AgTaS3 (No. 62)
functional: r2SCAN + SOC
valence spin splitting: 0.00 meV
valence spin splitting coefficient α: 0.00 eV Å
conduction spin splitting: 0.00 meV
conduction spin splitting coefficient α: 0.00 eV Å